Computed values

DFT-PBEsol predicts that V3GaC2 (P63/mmc) has a rigidity modulus of 155 GPa and a Young's modulus of 377 GPa.